Computed values

- triclinic Ni<sub>11</sub>Mn<sub>2</sub>O<sub>13</sub> (P-1, triclinic): r2SCAN+U E 257 GPa
- tetragonal Zr<sub>4</sub>Nb<sub>4</sub>Si<sub>8</sub>Sb<sub>4</sub>Se<sub>3</sub>S (P4mm, tetragonal): r2SCAN elastic shear modulus 91 GPa, E 219 GPa
- tetragonal Mg<sub>29</sub>In<sub>2</sub>Te<sub>32</sub>(001) surface (P-42m, tetragonal): r2SCAN+rVV10 specific surface energy 0.72 J m⁻²
- tetragonal CeHfO<sub>4</sub> (I4<sub>1</sub>/a, tetragonal): r2SCAN calculated E<sub>g</sub>^dir 2.21 eV
- triclinic La<sub>16</sub>Ni<sub>7</sub>VO<sub>24</sub>F<sub>16</sub> (P1, triclinic): r2SCAN+U bulk modulus B<sub>0</sub> 105 GPa
- columbite-type nickel(II) niobate: r2SCAN+U (remark: the magnetic order is undecided) net magnetization 0.22 μB/atom
- C40 tantalum digermanide, dilute solid solution of ruthenium: r2SCAN E<sub>sol</sub>(Ru_Ta) 0.42 eV, solution energy of Ru on the Ta site at saturation 1.23 eV, volume change per Ru atom substituting for Ta -3.7 Å^3, Ru–vacancy binding energy for Ru on the Ta site 0.47 eV
- rhombohedral In<sub>3</sub>Te<sub>2</sub> (R-3m, rhombohedral): r2SCAN+rVV10 V/N 30.3 Å³/atom
- V5S8 (P2/m): r2SCAN V/N 18.6 Å³/atom
- KNb2O4 (Pmma), no spin: r2SCAN crystal density 4.75 g/cc, cohesive energy per atom 6.14 eV/atom, total DOS at the Fermi energy 0.40 per eV per atom
- rhombohedral K<sub>4</sub>Ba<sub>4</sub>Pt<sub>15</sub> (R3m, rhombohedral), interstitial H (H<sub>i</sub>): r2SCAN (remark: in a cell of 23 atoms) binding energy of a single interstitial H atom 0.50 eV, lattice volume expansion due to a single hydrogen interstitial 2.6 Å^3
- triclinic Cd<sub>23</sub>PtSe<sub>24</sub> (P-1, triclinic): HSE06 net magnetization 0.00 μB/atom